Sc₄Co₃Ga (P4/mmm) was studied in r²SCAN, where its total magnetic moment per atom equals 0.15 μB/atom. Within GGA-PBEsol, Rh₄Co (I4/mmm) is found to have a total magnetic moment per atom of 0.37 μB/atom. Within r²SCAN, manganese monoxide (MnO) (P6̄2m) is found to have a total magnetic moment per atom of 2.39 μB/atom. The (100) surface of MoMn₂B₄ (Immm) (thickness t = 4.5 Å) was studied in GGA-PBEsol, where its total magnetic moment per atom equals 0.63 μB/atom.